According to DFT (LDA), the (11-20) surface of MnSiSb2 [P3m1] (8.1 Å film) has an electronic density of states near the Fermi level (within about 0.2 eV) of 0.627 states/eV per atom, an electron spin polarization in an energy window around EF of -13.44 % and a maximum local spin moment of 3.643 μB. At the DFT-r2SCAN level, Cu2Sb2Sr [P4/nmm, #129] shows an electronic density of states near the Fermi level (within about 0.2 eV) of 0.293 states/eV per atom. At the DFT-r2SCAN level, Ag2In [R-3m, #166] shows an electronic density of states near the Fermi level (within about 0.2 eV) of 0.317 states/eV per atom and an average vF of 11.55 10⁵ m/s. At the PBE+SOC level, a thin film exposing the (0001) face of Ag3Au (about 7 Å thick) (remark: doubtful) shows an electronic density of states near the Fermi level (within about 0.2 eV) of 0.478 states/eV per atom. According to PBE+D3(BJ), HfSnSe2Te2 [Pm] has an electronic density of states near the Fermi level (within about 0.2 eV) of 0.277 states/eV per atom. According to WC, epsilon-Ag3Sn has an electronic density of states near the Fermi level (within about 0.2 eV) of 0.290 states/eV per atom. At the DFT-PBEsol level, the (010) face of CoMnP2 [Pmn2_1, #31] (15.3 Å film) (remark: doubtful) shows an electronic density of states near the Fermi level (within about 0.2 eV) of 0.651 states/eV per atom. According to DFT-PBEsol, a thin film exposing the (110) face of HgPd (about 11 Å thick) has an electronic density of states near the Fermi level (within about 0.2 eV) of 0.345 states/eV per atom.